Computed values

hexagonal tantalum disilicide [P6_222], free-standing 0.37 nm thick (10-10) film, atomic layers: 5, termination: Si on both faces, as-cut spacing to next Si layer: 0.66 Å, temperature: 300 K, transport direction: [1-210]
functional: PBEsol + non-self-consistent spin-orbit coupling on rescaled r²SCAN geometries
remark: not checked against measurements
ballistic conductance divided by width (Gb/W): 3.05 G₀/nm
ballistic conductance per unit cross-sectional area: 0.644 ×10¹⁵ S/m²
specific ballistic conductance (G/A) divided by its bulk value: 1.73
conductivity ratio σ/σ_bulk assuming equal, constant relaxation times: 1.82